According to r2SCAN+rVV10, the band of the O-H stretch of OH bonded to Si (one mode per cell) at the reacting site after the step O-HfCl3* + HCOOH → O-HfCl2(O2CH)* + HCl (earlier: HfCl4 binds at O-H and loses Cl as HCl) on α-cristobalite SiO$_{2}$(101) surface with 4.9 single silanol groups per nm² (simulation cell of 1.6 nm²) (remark: such values missed their lab check in r2SCAN+rVV10; the product may have lower forms) has a vibrational frequency in the harmonic approximation of 3822 cm⁻¹, a Morse estimate of the anharmonic vibrational wave number of 3635 cm⁻¹ and a harmonic frequency of the deuterated isotopologue (D replacing H) of 2783 cm⁻¹.
At the HSE06 ΔSCF on r2SCAN geometries level, P on Si's site next to Y on Hf's site in HfSiO4 (space group I41/amd) (charge 0, atom: O with 1 P at 1.53 Å, 1 Hf at 2.21 Å and 1 Y at 2.43 Å, 1.5 Å from the defect) (remark: such values missed their lab check) shows an O 1s core-level shift relative to the perfect crystal of 0.92 eV.
At the LDA level, tetragonal (P42/nmc) Hf0.5Zr0.5O2 with Sc on 12.5% of the cation sites and compensating vacancies on 3.12% of the O sites (clamped to the polar phase's (001) plane at -2% biaxial strain, in its own lowest orientation, one quasi-random Hf14Zr14Sc4O62 cell) (remark: the same calculation in r2SCAN+rVV10 missed its lab check; the polar phase is strongly distorted) shows a relative energy with respect to the ferroelectric Pca2_1 film of -28.2 meV per formula unit.
According to G0W0@ωB97X-D3(BJ)//ωB97X-D3(BJ), gaseous CBrI3 (name: bromotriiodomethane) has a binding energy of occupied level 7 counted down from the HOMO, degenerate levels counted once of 14.4 eV and a binding energy of occupied level 8 counted down from the HOMO, degenerate levels counted once of 18.4 eV.
At the HSE06 on r2SCAN+rVV10 geometries level, monoclinic (P21/c) Hf0.75Zr0.25O2 with Ba on 6.25% of the cation sites and compensating vacancies on 3.12% of the O sites (stress-free, one quasi-random Hf23Zr7Ba2O62 cell) (remark: not checked against measurements) shows a ΔE relative to the polar Pca2_1 phase of -36.6 meV per formula unit.
According to HSE06, the Cl-Sb pair (Cl$_{\mathrm{i}}$–Sb$_{\mathrm{Si}}$) in Si (lowest-energy configuration for each charge state) (remark: it may have changed its form) has a ΔE$_{f}$ at +2% biaxial strain in the (001) plane, lowest-energy defect orientation, q = 0 of -499 meV and a strain-induced shift in formation energy for the lowest-energy defect orientation, uniaxial stress along [110], +1% strain, q = 0 of -191 meV.
At the G0W0@ωB97X-D3(BJ)//ωB97X-D3(BJ) level, gaseous Te(OH)(OtBu) (name: (tert-butoxo)(hydroxo)tellurium) (remark: not checked against measurements) shows a binding energy of occupied level 8 counted down from the HOMO, degenerate levels counted once of 13.3 eV, a binding energy of occupied level 9 counted down from the HOMO, degenerate levels counted once of 14.2 eV, a binding energy of occupied level 10 counted down from the HOMO, degenerate levels counted once of 15.3 eV, a binding energy of occupied level 11 counted down from the HOMO, degenerate levels counted once of 15.5 eV, a binding energy of occupied level 12 counted down from the HOMO, degenerate levels counted once of 15.6 eV and a binding energy of occupied level 13 counted down from the HOMO, degenerate levels counted once of 16.4 eV.
At the PBEsol level, a random distribution of Nb on the Al sublattice of CuAl$_{2}$ (space group I4/mcm) (18% of Al sites, equivalent to 11.9 per 100 total lattice sites) shows a density of 5.35 g/cm3 and a volumetric strain with respect to the ideal crystal with an equal number of sites (error bar of at least 0.5 percentage points) of 0.8 %.
At the RPBE-D3//r2SCAN+rVV10 level, ZnEt2 adsorbed on bare 4H-SiC(11-20) (molecular adsorption, coverage 0.93 nm⁻²) (remark: the same calculation in r2SCAN+rVV10 missed its lab check; at best metastable, as a reacted form is lower in r2SCAN+rVV10) shows a ΔE$_{ads}$ (negative means binding) of -2.45 eV.
At the r2SCAN level, an O atom (bonded to 1 Ga and 2 Zn; 3.36 Å from the defect) at an O vacancy (charge 0; the missing O was bonded to 1 In and 2 Ga; nearest metals In at 1.7 Å, Ga at 1.8 Å, Ga at 2.6 Å, Ga at 3.1 Å and In at 3.8 Å) in amorphous In-Ga-Zn oxide (In:Ga:Zn = 3:2:1) (remark: not checked against measurements; a learned potential made the glass; with the core hole its sign may differ) shows an initial-state O 1s core-level shift (CLS) from the mean O binding energy in the defect-free film of -0.42 eV and an O 1s binding energy shift in the initial-state approximation, relative to the same atom without the defect of -0.25 eV.
According to PBEsol on r2SCAN+rVV10 geometries, a (001) superlattice composed of the perovskites SrTiO$_{3}$ and LaScO$_{3}$ (1+1 cation planes per period, relaxed, P1c1, axes of the pseudocubic cell with a ≤ b) (remark: not checked against measurements) has a mean Born effective charge Z*$_{aa}$ of O of -2.83 e, an average Z*$_{bb}$(O) of -2.83 e and an average c-axis Born charge of oxygen of -2.84 e.
According to r2SCAN ΔSCF, the S-N pair (S$_{\mathrm{C}}$–N$_{\mathrm{C}}$) in cubic diamond (C) (charge +1, atom: C with 3 C at 1.51 to 1.54 Å and 1 S at 1.68 Å, 1.7 Å from the defect) (remark: such values missed their lab check; one k-point can split like atoms by about 0.3 eV) has a C 1s core-level shift relative to the perfect crystal of 1.50 eV, a C 1s BE shift due to initial-state effects, relative to the perfect lattice of 1.57 eV and a ΔE$_{B}$(C 1s) due to final-state effects (vs. the pristine host) of -0.07 eV.
According to PBEsol (partly with r2SCAN force constants) + T-matrix and Boltzmann transport, Rh on Si's site in beta-Si3N4 (space group P63/m) (charge +1, no free-carrier scattering, 1e20 defects/cm³) (remark: the same calculation in r2SCAN missed its lab check on dopants that give free carriers; the defect's scattering is probably a little low; may not be converged in the phonon mesh; this method makes the pure crystal's conductivity far too high) has a κ$_{L}$ (⊥ c, 300 K) of 41.2 W/m-K and a κ$_{ph}$(300 K) along c of 74.3 W/m-K.
According to PBEsol, a random distribution of S on the Si sublattice of NiSi (space group Pnma) (6% of Si sites, equivalent to 3.1 per 100 total lattice sites) has a g(E$_{F}$), electronic density of states per atom at the Fermi level of 0.32 states/(eV atom).
At the r2SCAN level, Mn-segregated Ir(111)/wz-AlN(000$\bar{1}$) coincidence interface, N-terminated (1 solute per 0.77 nm², 4:3 surface unit cell match, twist angle 30°, AlN strain 1% and 1%) (remark: this method missed its lab check; an idealized interface, with no sites tried inside the AlN; the fracture surfaces are metastable) shows an effect of solute on work of separation, per solute atom, Rice-Wang (positive = cohesion-enhancing, negative = embrittling), Ir-side fracture surface carrying the solute of -0.21 eV and a ΔW$_{sep}$ (solute on the Ir fracture surface) of -0.04 J/m2.
At the rev-vdW-DF2 level, the reaction CCO* → C2* + O* on Al/Cu-terminated η2-CuAl(001) (axes b < c < a) (remark: this method missed its lab check; the surface itself rearranges) shows a reaction barrier measured from the adsorbed reactant of 0.79 eV.